Calculated properties

Q: What does r2SCAN give for the point defect Ge_Si (3-fold site) in Hf₂Ni₂Si₃ (P2₁/m, monoclinic) (1 in 12)?
A: The substitution energy is 0.52 eV.

Q: What does r2SCAN give for the point defect C_Ni in nickel aluminate (I4₁/amd, tetragonal) (1 in 4) (remark: doubtful: it includes the strain energy of another functional's geometry)?
A: The substitution energy is 3.45 eV.

Q: What does PBEsol give for Cd substituting for Zn (site 1 of 5) in Mg3Zn5Se4Te4 (Pm) (1 in 10)?
A: The substitution energy is 0.10 eV.

Q: What does PBEsol give for the point defect As_Ge (site 1 of 2) in Y₈AuGe₅ (I4̄, tetragonal) (1 in 10)?
A: The substitution energy is -1.16 eV.

Q: What does MACE-MPA-0 (machine-learned potential) give for the point defect Li_Sn in Ti₃Sn (Pm3̄m, cubic) (1 in 8)?
A: The substitution energy is 2.33 eV.

Task: estimate the HSE06 result for Ca substituting for Sr (next to 4 Rh and 4 Si) in Sr2Rh2GeSi (P4mm) (1 in 8).
Answer: substitution energy -0.02 eV

Q: What does PBEsol give for the point defect Zn_Si (site 2 of 2) in TiRu₅Si₄ (P4/mmm, tetragonal) (1 in 16) (remark: doubtful)?
A: The substitution energy is 0.82 eV.

Task: estimate the HSE06+D3(BJ) result for the point defect Se_Te (site 1 of 3) in Hf₂TiTe₆ (P3̄m1, trigonal) (1 in 24).
Answer: substitution energy -0.75 eV

Q: What does r2SCAN+rVV10 give for the point defect Mn_Co in CoPdP (P4/nmm, tetragonal) (1 in 8)?
A: The substitution energy is 0.46 eV.

Q: What does rMS-RPBEl give for W substituting for Mo in TaMoS3Te (P2/m) (1 in 4) (remark: doubtful: it includes the strain energy of another functional's geometry)?
A: The substitution energy is 0.34 eV.

Q: What does LDA give for the point defect As_Se in Mo₃VS₆Se₂ (Imm2, orthorhombic) (1 in 4) (remark: doubtful: it includes the strain energy of another functional's geometry)?
A: The substitution energy is 1.48 eV.

Task: estimate the PET-OMAD-S (machine-learned potential) result for the point defect Na_Zr in Ti₄Zr₂C₅ (C2/m, monoclinic) (1 in 6).
Answer: substitution energy 4.54 eV

Q: What does PBEsol give for Sb substituting for C in C (Fd-3m) (1 in 32)?
A: The substitution energy is 14.04 eV.

Task: estimate the r2SCAN result for In substituting for Y (site 1 of 2) in cubic Y2O3 (Ia-3) (1 in 16).
Answer: substitution energy 5.36 eV

Q: What does r2SCAN+rVV10 give for the point defect Ni_Ge in Hf₂Ge (I4/mcm, tetragonal) (1 in 8)?
A: The substitution energy is 1.72 eV.

Task: estimate the r2SCAN result for the point defect Pb_Al in K₃AlO₃ (C2/m, monoclinic) (1 in 4).
Answer: substitution energy 6.37 eV

Task: estimate the HSE06 result for Pb substituting for Ti (site 1 of 2) in Ti6NbMoC4 (R3m) (1 in 12).
Answer: substitution energy 3.73 eV

Q: What does r2SCAN give for the point defect W_Nb in bismuth niobate (C2/c, monoclinic) (1 in 4) (remark: doubtful)?
A: The substitution energy is 2.92 eV.

Task: estimate the HSE06 result for Hf substituting for V in corundum-type V2O3 (R-3c) (1 in 16) (remark: doubtful: the cell isn't fully relaxed).
Answer: substitution energy -1.32 eV

Q: What does PET-OMat-S (machine-learned potential) give for Te substituting for S (site 2 of 4) in MgZn3S2Se2 (P3m1) (1 in 12)?
A: The substitution energy is 0.75 eV.

Task: estimate the r2SCAN result for the point defect W_V in tetragonal zircon bismuth vanadate (I4₁/amd, tetragonal) (1 in 6) (remark: doubtful).
Answer: substitution energy 2.18 eV

Task: estimate the PBEsol result for the point defect Ga_Al (site 6 of 7) in MoAl₄ (Cm, monoclinic) (1 in 24).
Answer: substitution energy -0.04 eV

Task: estimate the PBEsol result for the point defect Zn_Ag (8-fold site) in Mg₅Ag₄Cu (P4/mmm, tetragonal) (1 in 16).
Answer: substitution energy 0.34 eV

Task: estimate the HSE06 result for the point defect Tl_Hg in AgHg₂GaTe₄ (I4̄2m, tetragonal) (1 in 8) (remark: doubtful: it includes the strain energy of another functional's geometry).
Answer: substitution energy 0.74 eV